[HSE06 ΔSCF on r2SCAN+rVV10 geometries] dried non-crystalline SiO₂ with strained, surface-exposed Si and free OH at an areal density of 1.4 nm⁻², O atom (bonded to H and C; donating an H bond to O) of intact adsorbed CF3COOH, 0.69 nm⁻² coverage (remark: its lab check passed, but had no case like this; one small patch, and a learned potential made the glass; the surface is metastable, as it has a lower form; at best metastable, as a reacted form is lower; less sure, as electrons probably drifted into a level that the hole pulls down): core-level O 1s binding energy (from the vacuum level of the adsorbate-free surface, calibrated to one measured line) = 541.17 eV, core-level O 1s binding-energy shift (relative to the substrate's own line) = 3.01 eV